DFT results

Within r2SCAN+rVV10, AgTi$_{3}$Se$_{6}$ in No. 164 is found to have an electronic density of states near the Fermi level (within about 0.2 eV) of 0.423 states/eV per atom.
TiNb$_{2}$TaC$_{4}$ in No. 10 (-0.8% (010) biaxial strain) was studied in r²SCAN, where its electronic density of states near the Fermi level (within about 0.2 eV) equals 0.334 states/eV per atom, its strain energy per atom equals 2.981 meV atom⁻¹ and its ⟨σ$_{∥}$⟩ (tension positive) equals -5.403 GPa.
Within PBEsol, PdCdSb3 in I4mm (remark: doubtful) is found to have an electronic density of states near the Fermi level (within about 0.2 eV) of 0.490 states/eV per atom.
Within PW91, RbScCuN2 in P-4m2 (+3.6% shear strain between [100] and [001]) is found to have an electronic density of states near the Fermi level (within about 0.2 eV) of 0.699 states/eV per atom and a largest on-site spin moment of 0.000 μB.
corundum-type titanium(III) oxide (+1% (10$\bar{1}$0) biaxial strain) was studied in PBE (remark: doubtful), where its electronic density of states near the Fermi level (within about 0.2 eV) equals 0.448 states/eV per atom.
Within WC, Ti$_{3}$Bi in No. 194 is found to have an electronic density of states near the Fermi level (within about 0.2 eV) of 1.500 states/eV per atom.
AuSb2 in Fm-3m was studied in PBE (remark: doubtful), where its electronic density of states near the Fermi level (within about 0.2 eV) equals 0.331 states/eV per atom and its Fermi-surface average of v$_{F}$ equals 11.06 10⁵ m/s.
PtPd2 in I4/mmm (-1% uniaxial strain along [100]) was studied in PBE, where its electronic density of states near the Fermi level (within about 0.2 eV) equals 2.102 states/eV per atom, its strain energy per atom equals 0.839 meV atom⁻¹ and its applied uniaxial stress (σ > 0 for tension) equals -1.759 GPa.
Zr2TiVC4 in Pmmm (+3% uniaxial strain along [100]) was studied in PBE, where its electronic density of states near the Fermi level (within about 0.2 eV) equals 0.327 states/eV per atom, its strain energy per atom equals 12.15 meV atom⁻¹ and its applied uniaxial stress (σ > 0 for tension) equals 11.32 GPa.
HfTa$_{2}$NbN$_{4}$ in No. 187 (+3.6% (0001) biaxial strain) was studied in PBEsol, where its electronic density of states near the Fermi level (within about 0.2 eV) equals 0.310 states/eV per atom, its strain energy per atom equals 57.92 meV atom⁻¹ and its ⟨σ$_{∥}$⟩ (tension positive) equals 22.45 GPa.
CuGaSSe in No. 156 (uniaxial strain ∥ [0001]: -1.5%) was studied in PBEsol, where its electronic density of states near the Fermi level (within about 0.2 eV) equals 0.240 states/eV per atom, its Fermi-surface average of v$_{F}$ equals 2.462 10⁵ m/s, its strain energy per atom equals 1.668 meV atom⁻¹ and its applied uniaxial stress (σ > 0 for tension) equals -1.762 GPa.
V2CN in P4/mmm was studied in PBE, where its electronic density of states near the Fermi level (within about 0.2 eV) equals 0.673 states/eV per atom and its Fermi-surface average of v$_{F}$ equals 4.431 10⁵ m/s.
Within PBE, C54 titanium disilicide (-1% (001) biaxial strain) is found to have an electronic density of states near the Fermi level (within about 0.2 eV) of 0.371 states/eV per atom, a strain energy per atom of 3.243 meV atom⁻¹ and a ⟨σ$_{∥}$⟩ (tension positive) of -3.467 GPa.
Within PBEsol, In$_{2}$NAs in No. 156 (-1% (0001) biaxial strain) is found to have an electronic density of states near the Fermi level (within about 0.2 eV) of 0.201 states/eV per atom, a strain energy per atom of 1.888 meV atom⁻¹ and a ⟨σ$_{∥}$⟩ (tension positive) of -1.348 GPa.
Within PBEsol, AsRuO$_{3}$ in No. 160 (-0.8% (0001) biaxial strain) is found to have an electronic density of states near the Fermi level (within about 0.2 eV) of 0.616 states/eV per atom, a strain energy per atom of 1.039 meV atom⁻¹ and a ⟨σ$_{∥}$⟩ (tension positive) of -1.601 GPa.
TiNiSi$_{4}$ in No. 38 (at a pressure of 2 GPa) was studied in r²SCAN, where its electronic density of states near the Fermi level (within about 0.2 eV) equals 0.509 states/eV per atom.
InBiSb2 in P-4m2 (on the lattice of InAuSb2) was studied in PBEsol, where its electronic density of states near the Fermi level (within about 0.2 eV) equals 0.308 states/eV per atom and its Fermi-surface average of v$_{F}$ equals 4.909 10⁵ m/s.
rock-salt LaTe in Fm-3m was studied in PBE, where its electronic density of states near the Fermi level (within about 0.2 eV) equals 0.727 states/eV per atom, its Fermi-surface average of v$_{F}$ equals 6.160 10⁵ m/s, its polycrystalline shear modulus in the Voigt-Reuss-Hill approximation equals 21.70 GPa, its VRH-averaged elastic modulus E equals 57.57 GPa, its elastic modulus C$_{11}$ equals 140.1 GPa and its elastic modulus C$_{12}$ equals 12.95 GPa.
MoPt in P-6m2 (-2% biaxial strain in the (0001) plane) was studied in LDA, where its electronic density of states near the Fermi level (within about 0.2 eV) equals 0.752 states/eV per atom and its Fermi-surface average of v$_{F}$ equals 5.850 10⁵ m/s.
CdZn2PSb in P4mm was studied in PBE, where its electronic density of states near the Fermi level (within about 0.2 eV) equals 0.365 states/eV per atom.
AlCu in No. 166 was studied in PBE, where its electronic density of states near the Fermi level (within about 0.2 eV) equals 0.310 states/eV per atom and its Fermi-surface average of v$_{F}$ equals 9.495 10⁵ m/s.
Within r²SCAN, GeSiCSn in P-4m2 is found to have an electronic density of states near the Fermi level (within about 0.2 eV) of 0.207 states/eV per atom.
LiCu$_{2}$ in No. 191 was studied in PBEsol, where its electronic density of states near the Fermi level (within about 0.2 eV) equals 0.295 states/eV per atom.
Within PBE, PbSrRu$_{2}$O$_{6}$ in No. 44 is found to have an electronic density of states near the Fermi level (within about 0.2 eV) of 0.469 states/eV per atom, a spin polarization ratio near the Fermi energy of -36.33 % and a largest on-site spin moment of 1.292 μB.